DFT results

monolayer of MoS2, one impact of a neutral 25 eV Cl atom, incident along the normal, on a line that passes 1.44 Å from S at the top and 1.89 Å from S at the top, slab at 0 K by r²SCAN molecular dynamics (remark: one trajectory, not a mean) → maximum depth d_max of Cl below the topmost host atom (negative above it) 1.39 angstrom, minimum over time of the distance from the projectile to the nearest Mo atom 1.93 angstrom, minimum over time of the distance from the projectile to the nearest S atom 1.60 angstrom